DFT results

At the TASK level, Li3AsS3Te in R3m, rhombohedral shows a harmonic average of the effective mass of holes over crystal directions of 1.988 m_0.
According to mBEEF, Y2ZrC3 in P-3m1 has a volume per atom of 15.1 Å³/atom.
At the PBEsol level, Hg4Au3AgS4 in P-1, triclinic (under biaxial strain of +3% in the (100) plane) shows an energy relative to the unstrained structure of 5.606 meV per atom and a mean in-plane stress (negative in compression) of 1.233 GPa.
At the PBEsol level, TaSbO5 in Pmc21, orthorhombic (remark: without LO-TO splitting) shows an ω_max(Γ) of 974 1/cm.
According to PET-OMat-S (machine-learned potential), Zn4FeMn in Immm, orthorhombic has a volume per atom of 13.8 Å³/atom.
According to HSE06, AuHg2AlS4 in I-42m has a theoretical density of 6.696 g/cm^3, an average distance from each atom to its closest neighbor of 2.375 Å, an a of 5.761 Å, a c of 11.26 Å and an average Au-site bond length (4 nearest neighbors) of 2.537 Å.
At the PBEsol level, Nb3ZrSi2 in Fmm2, orthorhombic (under biaxial strain of -1% in the (010) plane) shows a volume per atom of 16.4 Å³/atom.
At the HSE06 level, SnAl5Sr4 in Amm2, orthorhombic shows an E_form of -0.31 eV per atom.